Simulation summary

Compound, Symmetry, Theory, Remark, Highest Γ-point phonon frequency [cm^-1]
monoclinic KSi₂O₄(OH) (potassium hydrogen disilicate), C2/m, DFT-r2SCAN, without LO-TO splitting, 1706
tetragonal Ca₂PbSnTe₄, P4/mmm, DFT-HSE06, without LO-TO splitting, 167
monoclinic Ag₂SiS₃, P2₁/c, DFT-r2SCAN, without LO-TO splitting, 592
CuVO3, C2/c, r2SCAN+rVV10, without LO-TO splitting, 913
monoclinic AlNb₃O₉, C2/c, DFT-r2SCAN, without LO-TO splitting, 988
orthorhombic Ag₃PS₄ (silver orthothiophosphate), Pmn2₁, DFT-r2SCAN, without LO-TO splitting, 532
MgAlO(PO4), P21/c, r2SCAN+rVV10, without LO-TO splitting, 1181
orthorhombic Si₂N₃H (silicon nitride imide), Cmc2₁, r2SCAN+rVV10, without LO-TO splitting, 3446